compound	symmetry	case	functional	remark	result
Co-Al-Cu compound CoAlCu	I4mm, No. 107	-	PBEsol	-	volume per atom 11.5 Å^3/atom
vanadium platinum carbide V2PtC	R3m, No. 160	-	LDA	doubtful: it includes the strain energy of another functional's geometry	E_form -0.58 eV atom⁻¹
V-Mo-W compound V3MoW	Cmcm, No. 63	-	HSE06	-	D(E) averaged from about 0.4 eV below to about 0.4 eV above EF 0.834 states/eV per atom; maximum zone-centre vibrational frequency of the computational cell 310.9 cm⁻¹; V3W2–V3Mo2 mixing energy (I4/mmm endmembers as reference) 3.694 meV/atom
rubidium zirconium iodide Rb2ZrI6	Fm-3m, No. 225	-	PET-MAD-S 1.6 (machine-learned potential)	-	volume per atom 43.6 Å^3/atom
Hf2NSe	R3m	-	r2SCAN	-	volume per atom 15.4 Å^3/atom
Sc2GeTe	R-3m, No. 166	-	HSE06	doubtful: it includes the strain energy of another functional's geometry	E_form -1.19 eV atom⁻¹
Y-Cu-In compound Y2CuIn	P4/mmm, No. 123	-	r2SCAN	-	ρ_calc 6.238 g/cm³; mean nearest-neighbor separation 3.082 angstrom; lattice parameter a 3.547 angstrom; length of lattice vector c 7.534 angstrom; mean distance between the copper site and the 8 closest atoms 3.023 angstrom
In3GaP3Sb	R3m, No. 160	-1.5% [1-100] uniaxial strain	PBEsol	-	E_strained − E_unstrained 1.563 meV/atom; σ_uniaxial (tensile > 0) -1.283 GPa